Calculations on monoclinic CsIBr$_{6}$ (C2/m) with LAK (remark: doubtful: it includes the strain energy of another functional's geometry) yield an E$_{form}$ of -0.76 eV/atom.
With GW (G0W0@r²SCAN), we obtain for monoclinic ruthenium(VIII) oxide (C2/c) (-3% (100) biaxial strain) a calculated band-gap energy of 4.62 eV.
Calculations on stannite-type HgCu$_{2}$GeS$_{4}$ (-3% biaxial (110) strain at constant perpendicular cell length) with r2SCAN meta-GGA yield a calculated E$_{g}$ (direct) of 0.429 eV. As measured, unstrained HgCu2GeS4 (high-temperature orthorhombic, Pmn21) has a band gap of 1.6 eV.
With r2SCAN meta-GGA, we obtain for orthorhombic AlPd$_{2}$Pt (Fmmm) (+2% axial strain in the [100] direction) a mean density of states in a window of roughly ±0.2 eV centred on E$_{F}$ of 0.512 states/eV per atom, an energy relative to the unstrained structure of 0.744 meV per atom and an applied uniaxial stress (σ > 0 for tension) of 0.833 GPa.